- MgZn4Se4Te (Imm2), -2.4% biaxial strain in the (001) plane: r2SCAN (remark: doubtful) hole effective mass (harmonic mean over directions) 0.361 m_0
- W3Se3S2Te (Cm), +6.75% shear strain between [100] and [010]: rev-vdW-DF2 hole effective mass (harmonic mean over directions) 0.869 m_0, median optical transition energy E_med 3.825 eV, strain energy per atom 22.43 meV/atom, tangential stress 5.154 GPa
- Mn2GeCl6 (C2/m), on the lattice of Mn2GeBr6: rVV10 (remark: doubtful) hole effective mass (harmonic mean over directions) 2.175 m_0
- Ge3Cl4Br2 (P-3m1): LDA (VWN) hole effective mass (harmonic mean over directions) 1.167 m_0